First-principles data

The reaction MoCl5 → MoCl5* (between the inhibitors) at a full inhibitor layer of butylamine (bound by BuNH2 → C4H10N* + ½ H2; 5.9 per nm²), less one molecule per cell, on bare (110) face of molybdenum (A = 1.54 nm² per cell) was studied in rev-vdW-DF2//r2SCAN+rVV10 (remark: not checked against measurements), where its reaction energy (from the separated reactants to the adsorbed products) equals -4.76 eV. The reaction HF(g) → F(surface) + 1/2 H2(g) on initially bare Al(111), after adsorbing 1.2 F per nm² (0.83 nm² cell) was studied in RPBE//r2SCAN+rVV10 (remark: r2SCAN+rVV10 missed its lab check), where its mean reaction energy (from zero up to this coverage) equals -1.14 eV. Within PBE0-D3(BJ)//ωB97X-D3(BJ), the EI fragmentation Pt(CO)2 + e⁻ → [CO]⁺ + Pt(CO) + 2e⁻ (gas phase) (remark: not checked against measurements) is found to have a thermochemical threshold energy at 0 K of 16.17 eV. Within HSE, In on Ti's site in rutile TiO2 (P42/mnm) (remark: a lower state may be missing; a charge may not be stable; not checked against measurements) is found to have an emission width at 300 K (electron capture at charge 0) of 0.70 eV. The reaction Al-N + NH3 → Al-NH2 + H-N of one molecule with one Al-N bond in vitreous AlN (lowest value found among bonds of this type) was studied in rev-vdW-DF2 on r2SCAN+rVV10 geometries (remark: barely checked against measurements; a learned potential made the glass; probably about 0.2 eV too low, to judge by coupled cluster on molecules; the search is unsure in glasses with a metal; the molecule may have easier ways to react; the attacked bond doesn't fully break), where its transition-state energy (relative to the free gas and the empty glass) equals 0.15 eV. polar orthorhombic (Pca21) HfO2 with La on 3.12% of the cation sites and F on 1.56% of the anion sites (stress-free, one quasi-random Hf31LaO63F cell) was studied in r2SCAN+rVV10, where its mean Born effective charge of La equals 4.32 e, its mean Born effective charge of Hf equals 5.19 e, its mean Born effective charge of O equals -2.60 e and its mean Born effective charge of F equals -1.58 e. NbN (Fm-3m) (under (001)[110] shear, all other stress components relaxed) was studied in r²SCAN (remark: in r2SCAN the structure is unstable, or nearly so, even before it's strained), where its volume change (at 17.5% shear strain) equals 0.1 %, its volume change (at 21% shear strain) equals 0.1 %, its volume change (at 24.5% shear strain) equals 0.1 %, its volume change (at 28% shear strain) equals 0.1 %, its volume change (at 31.5% shear strain) equals 0.1 % and its volume change (at 35% shear strain) equals 0.3 %. Within scalar-relativistic r2SCAN, an isolated neutral Co–Tl atom pair (most stable electronic state found within the spin-unrestricted approach) is found to have an expectation value of S² (1.4 Å apart) of 0.00, an expectation value of S² (1.5 Å apart) of 0.31, an expectation value of S² (1.6 Å apart) of 2.11, an expectation value of S² (1.8 Å apart) of 2.09, an expectation value of S² (2 Å apart) of 2.05 and an expectation value of S² (2.2 Å apart) of 2.09. Within RPBE on r2SCAN+rVV10 geometries, a single Pt atom on free-standing graphene with a mono-H-terminated divacancy (4 rim atoms, one H each) (remark: the same calculation in r2SCAN+rVV10 missed its lab check; the highest hop lies on one face, not in the crossing) is found to have an energy relative to the free atom (at the transition state for passing through) of -0.63 eV and an energy relative to an adatom on the pristine sheet (at the transition state for passing through) of 0.46 eV. Within ωB97M-V//ωB97X-D3(BJ), the gas-phase dissociative electron attachment e⁻ + SnMe3Et → SnMe3 + C2H5⁻ (remark: not checked against measurements) is found to have a thermochemical threshold energy at 0 K of 3.04 eV. Within scalar-relativistic CCSD(T), an isolated neutral Te–W atom pair (lowest-energy electronic solution found, vs. two non-interacting atoms) (remark: not checked against measurements; lacks spin-orbit coupling, which matters here) is found to have an interaction energy (1.8 Å apart) of 7.015 eV and an interaction energy (2.4 Å apart) of -3.093 eV. the surface reaction cyclo[CH2CH2CH2CHCH](ads) → cyclo[CH2CH2CHCHCH](ads) + H(ads) on PtSi(011) (Si termination, b < a < c setting) was studied in RPBE//rev-vdW-DF2 (remark: no saddle, as the path falls straight to the products), where its energy of the proposed path's top above the adsorbed reactant equals 1.13 eV and its energy of the proposed path's top relative to the gas-phase reactant equals 0.20 eV. the solution-phase reaction H2O2 + GaCl2(PH2)(H2O) → H2O + GaCl2(OPH2)(H2O) (solvent: water) (purely implicit solvation in pure water, undissociated molecules at 1 M) was studied in ωB97M-V/C-PCM//B3LYP-D4 (remark: checked against only a few measurements), where its Gibbs energy of reaction at 25 °C equals -324.9 kJ/mol. F_O in amorphous In-Ga-Zn-O (In:Ga:Zn = 1:3:2) (Fermi energy at the conduction band edge, ½F2 and ½O2 reference states, O site formerly bound to Ga (1.84 Å), Zn (1.89 Å), In (2.16 Å)) was studied in HISS (remark: a learned potential made the glass; not checked against measurements; one site in one model; may include the glass's own relaxation), where its formation energy (charge +1) equals -0.15 eV. Within r²SCAN, an O atom (bonded to 3 In and 1 Zn; to 3 In without the defect; 3.89 Å from the defect) at an O vacancy (charge +2; the missing O was bonded to 2 In, 1 Ga and 1 Zn; nearest metals In at 2.3 Å, In at 2.3 Å, Zn at 2.5 Å, Ga at 2.9 Å and In at 3.3 Å) in amorphous 5:1:3 indium-gallium-zinc oxide (remark: such values missed their lab check; a learned potential made the glass; the structure isn't a minimum in HSE06; includes a lasting rearrangement of the glass) is found to have a quadrupole coupling C_Q of ¹⁷O of -2.59 MHz and a field-gradient asymmetry η of 0.76. An O atom (bonded to 1 In and 3 Zn at 1.96 to 2.11 Å) in amorphous In-Zn oxide (In:Zn = 1:2) (defect-free, quenched sample 1) was studied in LAK on r2SCAN geometries (remark: such values missed their lab check; a learned potential made the glass), where its quadrupole coupling C_Q of ¹⁷O equals -1.68 MHz. the reaction NbI5(g) + 13/2 Si2H6(g) → NbSi2(s) + 5/4 SiI4(g) + 39/4 SiH4(g) was studied in ωB97M-V with measured sublimation enthalpies and rev-vdW-DF2's formation energy of the solid (remark: this method missed its lab check), where its reaction enthalpy at 298 K equals -4.70 eV. TiCp2Me2 adsorbed on α-cristobalite SiO2(101) with 4.9 single silanols per nm² (molecular adsorbate, areal density 0.61 nm⁻²) was studied in r2SCAN+rVV10, where its shortest nonbonded distance from adsorbate C to surface H equals 2.44 Å, its largest change in Ti-C bond length on adsorption equals 0.042 Å and its largest change in C-C bond length on adsorption equals 0.011 Å. polar o-ZrO2 with 6.25% of the cations replaced by Ti ((001) epitaxial film, biaxial strain of 0%, alloy modelled by one Zr30Ti2O64 SQS, spatially uniform switching where the spacer layers turn polar and the polar layers turn into spacers) was studied in GGA-PBEsol (remark: not checked against measurements), where its switching barrier equals 37.8 meV per formula unit, its energy of the reversed state relative to the start, with the dopants left in place equals 0.0 meV per formula unit and its spontaneous polarization (half the charge switched along c) equals 53.5 μC/cm². The (110) surface of RhSi (Pnma) (outer planes as cut: Si/Si/Rh/Rh at depths of 0.0/0.4/0.8/0.9 Å, axes: 5.6 × 3.1 × 6.4 Å) was studied in rev-vdW-DF2 (remark: not checked against measurements), where its surface energy (at mid-range chemical potentials) equals 1.99 J/m², its surface energy (Si-poor limit) equals 2.19 J/m² and its surface energy (Si-rich limit) equals 1.79 J/m². Os on Pt's site in free-standing monolayer 1T-PtSe2 was studied in HSE (remark: a charge is only barely stable; such values missed their lab check), where its transition level above valence band (+1/0) equals 0.06 eV, its transition level below conduction band (+1/0) equals 1.92 eV and its transition level relative to the vacuum level (+1/0) equals -6.08 eV. Within PBEsol (partly with r2SCAN force constants) + T-matrix and Boltzmann transport, aluminum-site tantalum in cubic AlAs (1×10^20 uncharged defects per cm³, each with 2 unpaired electrons) (remark: the same calculation in r2SCAN missed its lab check; leaves out scattering by the defect's spin or reorientation) is found to have a mean phonon-defect scattering rate (0.5 THz) of 0.12 ns⁻¹, a mean phonon-defect scattering rate (1 THz) of 3.5 ns⁻¹, a mean phonon-defect scattering rate (1.5 THz) of 120 ns⁻¹, a mean phonon-defect scattering rate (2 THz) of 94 ns⁻¹, a mean phonon-defect scattering rate (3 THz) of 63 ns⁻¹ and a mean phonon-defect scattering rate (4 THz) of 52 ns⁻¹. Ga-doped wurtzite Al0.67Sc0.33N with Ga on 16.7% of cation sites (ε = 0% (biaxial), (0001) film, Al24Sc16Ga8N48 SQS supercell, collective wurtzite-to-wurtzite inversion via the layered-hexagonal geometry) was studied in r²SCAN (remark: the same calculation in r2SCAN+rVV10 missed its lab check; real films switch at far lower fields), where its intrinsic coercive field from the path's steepest slope (forward) equals 23.8 MV/cm and its intrinsic coercive field from the path's steepest slope (backward) equals 23.9 MV/cm. Carbon-site fluorine in 3C-SiC (+3 charge state, 1 × 10²⁰ defects per cm³, excluding phonon scattering by free carriers) was studied in HSE06 (partly with r2SCAN force constants) + T-matrix and Boltzmann transport (remark: the same calculation in r2SCAN missed its lab check on dopants that give free carriers; the defect's scattering is probably a little low; rough, as a distortion around the defect is nearly unstable), where its lattice thermal conductivity at 300 K (free paths limited by boundaries to 20 nm) equals 31.5 W/(m K), its lattice thermal conductivity at 300 K (free paths limited by boundaries to 100 nm) equals 71.5 W/(m K) and its lattice thermal conductivity at 300 K (free paths limited by boundaries to 1000 nm) equals 120 W/(m K).